Computed values

| Crystal | Space group | Case | Functional | Work function [eV] |
|---|---|---|---|---|
| Ga₆Ni₂Co(10-10) surface | #164 | t_film = 3.5 Å | DFT-PBEsol | 4.24 |
| YPdNiIn | F-43m | (110) surface, 7.0 Å film | DFT-PBEsol | 3.73 |
| Au₃Ba₄(10-11) surface | #166 | t_film = 9.4 Å | r²SCAN+rVV10 | 2.56 |
| Rh₃Ir(110) surface | #47 | t_film = 8.8 Å | DFT (LDA) | 5.53 |
| MoSi2-type AlAu₂(100) surface | - | t_film = 6.7 Å | DFT-HSE06 | 4.30 |
| ZnCoTi₂(110) surface | #123 | t_film = 8.5 Å | DFT-PBEsol | 4.25 |
| In3Se2S2 | C2/m | (001) surface, 19.9 Å film | r²SCAN+SOC | 4.64 |
| Mg5Pd4Sn | P4/mmm | (110) surface, 6.6 Å film | BEEF-vdW | 4.21 |